{"compound": "RbY2CuTe4", "space_group": "Cmcm, #63", "method": "r2SCAN+rVV10", "main component V_zz of the EFG tensor at Rb [×10²¹ V/m²]": 1.26, "asymmetry parameter of the electric field gradient at Rb": 0.19, "abs(C_Q) for Rb [MHz]": 4.08, "highest-frequency Rb NQR line [MHz]": 2.05, "main component V_zz of the EFG tensor at Y [×10²¹ V/m²]": 0.39, "asymmetry parameter of the electric field gradient at Y": 0.42}
{"compound": "Sr3CaIrO6", "space_group": "R-3c", "method": "r2SCAN shifted to the HSE06 gap", "n_∞": 2.33, "high-frequency dielectric constant": 5.44, "real part of the complex refractive index at 589 nm": 1.33, "optical birefringence (λ → ∞)": 0.280, "Δn(589 nm)": 0.667, "threshold energy for direct absorption of 1 per micrometer [eV]": 1.42}